Stillinger-Weber (force field) predicts that ordered CdS0.8Se0.2 in I-4 (remark: without LO-TO splitting) has a highest Γ-point phonon frequency of 376 cm⁻¹. r²SCAN predicts that Y4FeRuNi2 in I4/mmm (-0.75% biaxial strain in the (110) plane) (remark: without LO-TO splitting) has a highest Γ-point phonon frequency of 223 cm⁻¹.